Calculated properties

La2CoCuC in P4/mmm | PBEsol | bulk modulus B: 97 GPa
Hf5Sc3In in Fmm2 | HSE06 | density of electronic states g(E) within roughly 0.4 eV on either side of the Fermi level: 0.948 states/eV per atom | ΔE_mix vs. I4/mmm Sc₈In and I4/mmm Hf₈In: 47.80 meV/atom
K₂RuO₂F in #164 | r2SCAN+rVV10 | density of electronic states g(E) within roughly 0.2 eV on either side of the Fermi level: 0.453 states/eV per atom | spin polarisation near the Fermi level: -96.29 % | highest spin moment of any atom: 0.791 μB
Na₂SrPbCl₆ in #146, +2.25% shear deformation between [112̄0] and [11̄00] | HSE06 | calculated band gap E_g: 5.38 eV
HgCd4STe4 in R3m, +1.6% biaxial strain in the (0001) plane | r2SCAN+SOC | V/N: 33.8 A^3/atom
Cs₂HfBr₂I₄ in #12, cell parameters taken from Tl₂HfBr₂I₄ | r2SCAN | calculated direct band gap: 2.500 eV
trirutile MgBi₂O₆, [001] axis strained uniaxially by +2% | PBEsol | total energy per atom referenced to zero strain: 3.158 meV/atom | applied uniaxial stress (σ > 0 for tension): 3.905 GPa
TiAg₅ in #123 | RPA@r2SCAN | enthalpy of formation: 0.04 eV/atom
Ti₅Ag₃ in #115 | PBEsol | c13: 78.93 GPa | c33: 234.0 GPa | c44: 41.26 GPa | highest spin moment of any atom: 0.467 μB | ν_H: 0.318 | polycrystalline P-wave velocity: 5.276 km/s
EuCu₂Sn₂ in #12 | HSE06 | enthalpy of formation: -0.40 eV/atom
magnesium orthotitanate in #55 | PBEsol | cell length a: 5.102 Å | cell parameter along the b axis: 9.505 Å | unit-cell parameter c: 2.936 Å | crystal density: 3.743 g/cm^3 | average nearest-neighbor distance: 1.982 Å; vs experimental value: Mg2TiO4 (spinel, Fd-3m): density = 3.53 g/cm³ (X-ray density)
Mg₂Zn₃CdS₂Se₄ in #1, biaxially strained by -4.5% in the (100) plane, cell otherwise fixed | PET-OMat-S (machine-learned potential) (remark: without LO-TO splitting) | highest Γ-point phonon frequency: 395 cm-1
MnRu₂Al in #166 | MS2 (remark: doubtful: it includes the strain energy of another functional's geometry) | enthalpy of formation: -0.49 eV/atom
IST in #71, under 1 GPa pressure | HISS+SOC | calculated band gap E_g: 0.00 eV
KBa₂SbO₅ in #71 | SevenNet-l3i5 (machine-learned potential) | enthalpy of formation: -2.11 eV/atom
Li₂CuBiS₄ in #121 | PBEsol (remark: doubtful: the cell and its end members may not have kept one structure) | ΔE_mix vs. I4̄2m Cu₃BiS₄ and I4̄2m Li₃BiS₄: 9.585 meV/atom